According to r²SCAN, rhombohedral Ca₄N₂HBr [R3̄m, rhombohedral] has a calculated VBM–CBM gap of 2.6 eV.

At the HSE06 level, hexagonal Pb₃Si₃N₈ [P6̄, hexagonal] shows a calculated minimum vertical band gap of 1.317 eV.

According to AM05, rhombohedral CaIn₂PbCl₆ [R3, rhombohedral] has an atomic volume of 32 Å³/atom.

According to HSE06+D3, C30H20 [P-1] (at 1 GPa) (remark: doubtful) has a hole effective mass m_h* harmonically averaged over directions of 6.667 mₑ.

At the r²SCAN level, ScBiO4 [Cmmm] (at 2 GPa) shows a hole effective mass m_h* harmonically averaged over directions of 1.629 mₑ.

According to GGA-PBEsol, NaLi2LuP2 [P-3m1] (remark: without LO-TO splitting) has a highest phonon wavenumber at q = 0 (without LO–TO splitting) of 465 cm^-1.

According to r²SCAN+rVV10, cubic Mo₃Hg [Pm3̄n, cubic] has an average DOS within approximately ±0.2 eV of the Fermi level of 0.496 states/eV per atom.

According to MACE-MPA-0 (machine-learned potential), tetragonal ZnSe [P4₂/mnm, tetragonal] (-0.75% biaxial strain in the (100) plane) has a strain-induced change in total energy of 0.381 meV per atom and a direction-averaged in-plane stress σ_ip (positive for tension) of -0.324 GPa.

According to HSE06, monoclinic Ir₂Rh₃Pt₂ [C2/m, monoclinic] has an average DOS within approximately ±0.2 eV of the Fermi level of 0.897 states/eV per atom.

According to PBEsol+DMFT, A15 V3Pt [Pm-3n] (-3% uniaxial strain along [111]) has a maximum PM-phase persistent d-shell moment of 0.281 Bohr magnetons, a maximum instantaneous local moment of a d shell of 1.903 Bohr magnetons and a quasiparticle mass enhancement of 1.318.

According to GGA-PBEsol, orthorhombic MgGeO₃ [Pnma, orthorhombic] (on the lattice of MgSiO3) has a Voigt–Reuss–Hill shear modulus of 156.3 GPa, an E_VRH of 404.7 GPa, a Poisson's ratio (Hill) of 0.295, a polycrystalline longitudinal sound velocity of 9.562 km s⁻¹ and a speed of sound (shear waves, polycrystal) of 5.156 km s⁻¹. Measurements on unstrained MgGeO3 (ilmenite structure, R-3) find a longitudinal speed of sound of 7.97 km/s (polycrystal) and a transverse speed of sound of 4.21 km/s (polycrystal).

At the r²SCAN0 level, Ba2CuSi2O7 [P-421m] (at 6 GPa) shows a magnetic moment per atom of 0.1 μB/atom.